First-principles data

We ran PBEsol on NaCl-type MgO supercell (16 f.u.) with 1 Ti and 2 Li substituting for Mg (lowest-energy config. found, stress = 0, SG I4/mmm, pseudocubic a ≤ b ≤ c) (remark: not checked against measurements) and found that its unit-cell dimension a is 4.177 angstrom, its b-axis length is 4.215 angstrom, its unit cell parameter c is 4.215 angstrom and its cell volume per formula unit is 18.55 Å3.
We ran PBEsol on r2SCAN geometries on dissolved Ag in Ni3Si (space group Pm-3m) (rich limits set by the pure elements or spontaneous vacancies, ignoring other compounds) (remark: the same calculation in r2SCAN missed its lab check; this route is in doubt) and found that its activation energy for Ni-vacancy-mediated diffusion at equilibrium under Ni-rich conditions, referenced to the most stable site is 2.93 eV and its equilibrium E_a for Ni-vacancy-assisted diffusion from the ground-state site, Si-rich is 1.92 eV.
When diffusion of the Co vacancy along the Σ11 (113)[1-10] symmetric tilt grain boundary in fluorite CoSi2 is calculated with r2SCAN (remark: not checked against measurements), the migration barrier along [1-10] is 2.06 eV.
We ran harmonic transition-state theory on optB88-vdW//rev-vdW-DF2 on HCOOH* → HCOO* + H* on Ru(0001) already carrying 5.9 × 10¹⁴ CO/cm² (surface cell area 1.02 nm²) (remark: the same calculation in rev-vdW-DF2 missed its lab check on clean surfaces' barriers; any barrier to entering the layer is left out) and found that its log10(s_r) at 300 °C, with s_r the reactive sticking coefficient without blocking by the layer is 0.0.
When an ordered monolayer of the thiol C12H23F3S (R-SH → RS* + H*, R = 12,12,12-trifluorododecyl, H* on a surface anion) on bare (-111)-oriented monoclinic ZrO2 surface (2.25 × 10¹⁴ molecules/cm², 1 per cell) is calculated with optB88-vdW on rev-vdW-DF2 geometries (remark: not checked against measurements), the reaction energy per molecule relative to the uncoated surface and gas-phase molecules (negative = favorable) is -2.88 eV.
We ran LAK on r2SCAN geometries on an O atom (bonded to 3 Ga at 1.87 to 1.95 Å) (the lower in coupling of 2 such) in amorphous Ga-Zn mixed oxide with a molar Ga-to-Zn ratio of 5:1 (pristine structure from quench run 4) (remark: such values missed their lab check; a learned potential made the glass) and found that its ¹⁷O NMR quadrupolar coupling parameter C_Q is 2.64 MHz.
We ran rev-vdW-DF2 on the reaction Ir(EtCp)(chd)* → Ir(cyclo[CH2CHCHCHCHCH])(EtCp)* + H* on Ir(211) precovered with 7.7 NH per nm² (1.82 nm² cell, chd: 1,3-cyclohexadiene) (remark: this method missed its lab check on clean surfaces' barriers; an adsorbate's ring lies on the surface, and has nearly left its metal) and found that its E_a from the adsorbed reactant is 0.75 eV.
When a gain peak (mostly the symmetric C-H stretch of CH3 bonded to Si) in the infrared difference spectrum (after less before, reacting groups only, field normal to the surface, 20 cm-1 line width) of the step Hf-O-H* + SiMe3(NMe2) → Hf-O-SiMe3* + HNMe2 (earlier: HfCl4 binds at O-H and loses Cl as HCl, then H2O replaces the grafted group's Cl with OH, releasing HCl (three times)) on hydroxylated α-cristobalite SiO2(101) (single silanols, 4.9 OH/nm²) (cell area 1.6 nm²) is calculated with r2SCAN+rVV10 (remark: not checked against measurements; the product may have lower forms), the increase in I_IR per cell, reported as one line of the same peak amplitude is 4.3 km/mol.